Simulation summary

r²SCAN gives the O-vacancy pair (O_i–V_Sc) in scandium monosilicide (ScSi) in Cmcm, No. 63 (in a hole beside the vacant site) (remark: another form may be the real one) a relaxation volume (192-site supercell) of 6.5 Å³, a distance from the defect atom to the nearest Si atom of 1.80 Å, a distance from the O defect atom to the center of the vacant site of 2.90 Å and a Bader charge of the O defect atom of -1.55 e.
r²SCAN predicts that the vacancy-H pair (V_Al–H_i) in aluminium arsenide (AlAs) (most favourable atomic arrangement for each defect charge) (remark: the spin is unsure; not checked against measurements) has a relaxation volume (charge 0) of -1.3 Å³, a slope of the formation energy with tensile biaxial strain in the (001) plane (charge 0) of 6 meV/%, a slope of the formation energy with tensile strain under uniaxial stress along [110] (charge 0, minimum over orientations) of -12 meV/% and a slope of the formation energy with tensile strain under uniaxial stress along [110] (charge 0, maximum over orientations) of 18 meV/%.